Mn2NbAl (Fm-3m)
functional: r²SCAN
magnetic moment per atom: 1.30 Bohr magnetons per atom

Ba2SnMo2N4 (P-1)
functional: r²SCAN
volume: 20.8 A^3/atom